Computed values

[PBEsol] fcc Cu (perfect crystal), mode I loading normal to (321) at 0 K, fixed cross-section, no shear, slip suppressed by the minimum cell size, tension positive: normal stress σ at a strain of 18% = 21.9 GPa, normal stress σ at a strain of 21% = 22.6 GPa, normal stress σ at a strain of 24% = 23.1 GPa, normal stress σ at a strain of 27% = 23.4 GPa, normal stress σ at a strain of 28.5% = 23.4 GPa, normal stress σ at a strain of 29.25% = 23.4 GPa
[PBEsol] Cd substituting for Al at the Σ7 (321)[-111] symmetric tilt grain boundary in fcc Al, one Cd atom per 0.30 nm² of boundary, pulled along its normal at 0 K with the lateral lattice held, 52-site bicrystal 4.9 Å across at its narrowest with boundaries 14 Å apart, strain counted from the clean bicrystal's length, tension positive (remark: not fully relaxed): normal stress σ at a strain of 16.5% = 5.3 GPa, normal stress σ at a strain of 24% = 5.3 GPa
[r2SCAN] the Σ3 (112)[1-10] symmetric tilt grain boundary in bcc W, pulled along its normal at 0 K with the lateral lattice held, 20-site bicrystal 2.7 Å across at its narrowest with boundaries 13 Å apart, 450 eV cutoff, strain counted from the clean bicrystal's length, tension positive: normal stress σ at a strain of 0% = 0.2 GPa, normal stress σ at a strain of 3% = 13.7 GPa, normal stress σ at a strain of 6% = 24.2 GPa, normal stress σ at a strain of 9% = 32.4 GPa, normal stress σ at a strain of 12% = 37.9 GPa, normal stress σ at a strain of 15% = 42.3 GPa